DFT results

mBEEF gives BiP (C2/m, No. 12) (at 0.5 GPa) a V/N of 30.1 Å³ per atom.
r2SCAN predicts that AgInSe2 (P42/m, No. 84) has a bulk modulus B0 of 8 GPa. When AgInSe2 (chalcopyrite, I-42d) is measured, the bulk modulus is 42 GPa.
BLYP predicts that In3S4 (Fd-3m, No. 227) (-0.5% uniaxial strain along [001]) has a calculated Eg of 0.00 eV.
PBEsol gives HfZr2GeO8 (Cmmm, No. 65) an arithmetic mean of the Voigt and Reuss shear moduli of 103.7 GPa, a Hill Young's modulus EH of 268.4 GPa, a Poisson's ratio (Voigt–Reuss–Hill average) of 0.294, a longitudinal sound velocity vl (polycrystalline) of 7.346 km/s and a polycrystalline shear wave velocity of 3.970 km/s.